According to DFT (r2SCAN), an In atom (bonded to 6 O; 2.99 Å from the defect) at interstitial H (charge -1; as a hydroxyl; nearest metals Ga at 2.2 Å, Zn at 2.3 Å, Ga at 2.7 Å, Ga at 2.7 Å and In at 3.0 Å) in amorphous InGaZnO4 (remark: not checked against measurements; a learned potential made the glass; metals trap two of the electrons, and in HSE06 such forms are almost never as stable as charge +1; without the cell's charged background, about 0.2 eV higher per unit of positive charge; with the core hole its sign may differ) has an initial-state In 1s core-level binding energy shift relative to the In average in the defect-free film of 0.11 eV and a change in the atom's initial-state In 1s binding energy on introducing the defect of 0.14 eV.